DFT results

Compound & Space group & Functional & DOS within ~0.2 eV of E$_{F}$ [states/eV per atom] & Average Fermi velocity [10⁵ m/s] \\
\hline
ordered ZnSe$_{0.5}$Te$_{0.5}$ & P$\bar{6}$m2 & DFT-PBEsol & 0.230 & 5.643 \\